DFT results

hexagonal lanthana (space group P-3m1), pair made of aluminum substituting for lanthanum and zirconium substituting for lanthanum, charge 0, spin 1/2, about Cs symmetry, nucleus: La with 7 O at 2.39 to 2.74 Å, 3.54 Å from the atom with the most spin, mean of 2 alike
functional: PBEsol on HSE06 geometries
remark: hardly checked against measurements for such a metal; this charge is never the stable one; the isotropic part lacks core polarization
isotropic hyperfine constant a_iso of ¹³⁹La: 5.56 MHz
b(¹³⁹La) (A∥ = a_iso + 2b): 4.32 MHz